Computed values

Formula	System	Method	Remark	¹¹⁵In quadrupole coupling C_Q (eQV_zz/h) [MHz]	EFG asymmetry parameter η
amorphous phase of In-Ga-Zn-O with 4:1:1 cation stoichiometry	In atom (bonded to 6 O and 1 H; to 6 O without the defect; 2.35 Å from the defect) at interstitial H (charge -1; as H on metal; nearest metals Zn at 1.6 Å, In at 2.4 Å, Ga at 2.9 Å, In at 3.0 Å and In at 3.0 Å)	DFT (r2SCAN)	such values missed their lab check, which had only other elements; a learned potential made the glass; usually not the lowest form at this charge	261	0.35